DFT results

TPSS gives Nb2Mo3Si (Cmmm) (remark: doubtful: it includes the strain energy of another functional's geometry) an energy relative to the composition-weighted average of Nb5Si and Mo5Si in their Cmmm forms of -43.23 meV/atom.